First-principles data

We ran LDA on tin germanide (SnGe) (Cm) and found that its density of states N(E) averaged over approximately EF ± 0.2 eV is 0.437 states/eV per atom.
We ran LDA on Zr3Si3N8 (R3) and found that its conduction-band effective mass is 0.97 m0.
We ran MACE-MPA-0+D3(BJ) (machine-learned potential) on indium gallium arsenide (InGa5As6) (P3m1) and found that its G_Hill is 30.40 GPa, its polycrystalline Young's modulus (Hill) is 79.53 GPa, its elastic stiffness constant C11 is 110.5 GPa, its elastic stiffness constant C12 is 53.48 GPa, its elastic stiffness constant C13 is 36.64 GPa and its elastic stiffness constant C33 is 148.0 GPa.
We ran LDA on Au3Sn (Pm-3m) and found that its K0 is 148 GPa.
We ran PBE+U on NaFe2AgF7 (Imma) and found that its max. atomic spin moment ms is 4.430 μB.
When LaYGa2O6 (P4/mmm) (at 6 GPa) is calculated with PET-OMat-S (machine-learned potential), the volume is 11.3 Å³/atom.
When α-Si3N4 (P31c) (biaxial ε∥ = -0.75%, (0001) plane) is calculated with PBEsol, the mh* (harmonic average over directions) is 1.425 m0, the E(ε) − E(0) is 1.849 meV atom⁻¹ and the direction-averaged in-plane stress σip (positive for tension) is -3.599 GPa.
When Ti2N2O (Cmc21) (uniaxial strain ε = -1% along [100]) is calculated with PET-OMat-S (machine-learned potential), the volume is 16.5 Å³/atom.